DFT results

compound	space group	case	method	remark	result
SnPbGe3Si3	Pm	(001) biaxial strain, ε = +2%	DFT (r2SCAN)	-	min. optical phonon freq. at Γ (imag. as negative) 45.46 cm^-1
TiRuAl	Cmcm	-	vdW-DF2	doubtful: it includes the strain energy of another functional's geometry	formation energy per atom -0.54 eV/atom
Sc4InAlN6	Amm2	-	PET-OMat-S (machine-learned potential)	-	min. optical phonon freq. at Γ (imag. as negative) -146.7 cm^-1
K2ZnZrS4	P2/m	-	DFT (r2SCAN)	without LO-TO splitting	highest optical phonon frequency at Γ 330 cm^-1